Calculated properties

Rh3ScB in Pm-3m, (111) facet, outermost layer a half layer of B, subsurface ScRh3
functional: r2SCAN meta-GGA
surface energy: 2.30 J/m2

ordered CuGaTe0.5S1.5 in C2, V_Ga
functional: HSE06 hybrid DFT
transition level above valence band (-1/-2): 0.66 eV
transition level below conduction band (-1/-2): 1.11 eV
transition level above valence band (-2/-3): 1.25 eV
transition level below conduction band (-2/-3): 0.52 eV

RbZn2BO3Cl2 in R32, Cl_O, defect formation energy minimized over growth conditions
functional: r²SCAN with HSE06 band edges
formation energy with Fermi level in mid gap: 1.63 eV

MgP2 in P43212, interstitial H
functional: HSE06 hybrid DFT
transition level above valence band (+1/-1): 1.32 eV
transition level below conduction band (+1/-1): 0.84 eV

Y2O2Te in I4/mmm, F on Te's site, in the growth that favours it most
functional: r²SCAN with HSE06 band edges
formation energy with Fermi level at valence band top (charge +1): -1.26 eV
formation energy with Fermi level at valence band top (charge 0): 0.35 eV

Al2Ba3S6 in C2/c, (001) facet, outermost layer Ba, subsurface S, from the bulk band edges
functional: r²SCAN+rVV10
electron affinity: 1.90 eV

C8H8Cu2N8 in P21/c, V_C, 4e site (0.44, 0.56, 0.8), in equilibrium with the decomposition products of the host
functional: r²SCAN+rVV10 with HSE06 band edges
formation energy with Fermi level in mid gap: 1.56 eV

SnHfS3 in Pnma, Al_Hf, defect formation energy minimized over growth conditions
functional: r²SCAN+rVV10 with HSE06 band edges
formation energy with Fermi level in mid gap: 0.38 eV

ordered MgSn0.5Ge0.5N2 in Pmn21, Nd_Mg
functional: r²SCAN with HSE06 band edges
remark: 4f levels left out
transition level above valence band (+1/0): 2.70 eV
transition level below conduction band (+1/0): 0.03 eV

V2CrRbO7 in P2/c, (11-2) facet, outermost layer a half layer of O, subsurface a half layer of O and O, from the bulk band edges
functional: r²SCAN+U
ionization potential: 6.59 eV

cubic tricalcium dinitride, (110) facet, outermost layer Ca2N, subsurface Ca2N2, from the bulk band edges
functional: r2SCAN meta-GGA
electron affinity: 1.53 eV

MnFe6Ga in P-6m2, (10-10) surface, ending in FeGa over 2 Fe
functional: r2SCAN meta-GGA
work function: 4.67 eV

C9H7AgBF4N7 in P21/m, (101) surface, ending in 2 F over F, B, 4 H and 4 C
functional: r²SCAN+rVV10
surface energy: 0.20 J/m2

CoNbAs in Pnma, (001) facet, outermost layer Co, subsurface As
functional: r2SCAN meta-GGA
surface energy: 2.00 J/m2

LaLu0.75Rh0.25O3 in Pnma, random alloy
functional: r2SCAN meta-GGA
mean nearest neighbour distances (Lu–O): 2.20 Å
mean nearest neighbour distances (Rh–O): 2.09 Å

alpha-Sn2Pd, (001) facet, outermost layer 2 Sn, subsurface Pd and, on the other side, outermost layer Pd, subsurface 2 Sn
functional: r2SCAN meta-GGA
mean surface energy: 0.80 J/m²
mean tensile surface stress averaged over directions: 0.6 N/m